Simulation summary

Compound & Space group & System & Functional & Result \\
\hline
InAl3O6 & R3 & +3% biaxial strain in the (11-20) plane & DFT (PBEsol) & calculated energy gap 3.32 eV \\
Sc$_3$TiN$_4$ & Pm$\bar{3}$m & - & r2SCAN meta-GGA & incompressibility 232 GPa \\
MnFePtCo & Pmmm & - & DFT (PBEsol) & magnetization M 2.18 μB per atom \\
MoAg & Cmmm & - & PW91+SOC & DOS near E$_F$ (about ±0.2 eV) 0.733 states/eV per atom; average v$_F$ 5.280 10⁵ m/s \\